Calculated properties

| Compound | Symmetry | Case | Functional | Remark | Result |
|---|---|---|---|---|---|
| monoclinic Mn13Co2 | C2/m | pressurized to 7.5 GPa | DFT (r2SCAN) | doubtful | magnetization M 1.17 μB per atom |
| KAgPtF6 | P312 | - | hybrid DFT (HSE06) | - | theoretical minimum direct band gap 4.025 eV |
| B2 MnPd | Pm-3m | (001)-plane biaxial strain: -2.4% | WC | not the ground state | magnetization M 2.20 μB per atom |
| RhCo3Ni2Pt6 | I4/mmm | - | DFT (r2SCAN) | doubtful | E_form -0.13 eV per atom |
| rhombohedral Ga4AlN2As3 | R3m | +1% uniaxial deformation along [1-100] | DFT (r2SCAN) | - | electronic DOS in a window of about ±0.2 eV centered on the Fermi energy 0.060 states/eV per atom; energy relative to the unstrained structure 0.527 meV per atom; σ_uniaxial (tensile > 0) 0.911 GPa |
| monoclinic Sn3Se5Te | Cm | - | rev-vdW-DF2 | - | E_form -0.13 eV per atom |
| orthorhombic TiRh6Au2 | Immm | - | DFT (LDA) | - | theoretical bandgap 0.00 eV |
| orthorhombic HfAlGe | Cmcm | (001)-plane biaxial strain: +1.5% | vdW-DF-C09 | - | electronic DOS in a window of about ±0.2 eV centered on the Fermi energy 0.417 states/eV per atom |
| rhombohedral PdBiSn | R3m | - | DFT (LDA) | - | electronic DOS in a window of about ±0.2 eV centered on the Fermi energy 0.486 states/eV per atom |
| rhombohedral MgPb3Se2Te2 | R3m | (10-10)-plane biaxial strain: -2% | DFT-PBEsol | - | me* 0.19 m_0 |
| monoclinic TiPt2SSe5 | Cm | - | HSE06+D3 | - | theoretical bandgap 0.91 eV |
| rhombohedral ScNiCr2O6 | R3 | -3.6% uniaxial deformation along [11-20] | SOGGA | - | magnetization M 0.30 μB per atom |
| IrSb | F-43m | - | DFT (LDA) | - | electronic DOS in a window of about ±0.2 eV centered on the Fermi energy 0.565 states/eV per atom; ⟨vF⟩ 7.618 10⁵ m/s; energy relative to the P63/mmc phase 517.1 meV per atom |
| triclinic Au2Mo2O7 | P-1 | - | hybrid DFT (HSE06) | - | E_form -1.27 eV per atom |
| trigonal Ta3Co7FeAl | P3m1 | - | DFT-PBEsol | - | mean atomic volume 12.0 Å³/atom |
| rhombohedral In3Ga3PAs5 | R3 | - | MACE-MPA-0 (machine-learned potential) | - | E_form -0.27 eV per atom |